Computed values

At the r2SCAN meta-GGA level, a ZnTa$_2$N$_4$(100) slab (No. 227) shows a surface energy γ of 1.5 J m⁻².